Compound & System & Method & Shortest bond length Ru-Ru [Å] & Longest bond length Ru-Ru [Å] & Bond length Ru-O (to the adsorbate) [Å] \\
\hline
adsorbate-free Ru(0001) & surface Ru atom (bonded to 9 Ru, and to O of the adsorbate; level with the adsorbate-free surface's top heavy atom; one of 2 alike) beside intact adsorbed acetone, coverage 0.99 per nm² & r²SCAN+rVV10 & 2.57 & 2.78 & 2.20 \\